DFT results

Compound  Symmetry  Case  Functional  Remark  Result
monoclinic AuAlSb4O12  No. 10  -1.6% biaxial strain in the (010) plane  PBE  -  distance from oxygen to the furthest atom in its first coordination sphere 2.200 Å; (010) out-of-plane strain 1.520 %
tetragonal YScInN3  No. 107  +1% biaxial strain in the (100) plane  rev-vdW-DF2  doubtful  me* 0.30 m_e